{"compound": "Si", "space_group": "Fd-3m, no. 227", "system": "C dopant on the Si lattice site at the Shockley partial with 30° between its line and Burgers vector, Burgers vector 1/6⟨112⟩, line along ⟨110⟩, glide plane (111), core structure: glide set, with its core atoms paired along the line, one defect per 15.4 Å of line", "method": "HSE06 on r²SCAN geometries", "remark": "the same calculation in r2SCAN missed its lab check", "E_b to the dislocation (E_b > 0 attractive), E_F − E_VBM = 0.16 eV [eV]": 0.66, "E_b to the dislocation (E_b > 0 attractive), E_F − E_VBM = 1.11 eV [eV]": 0.66}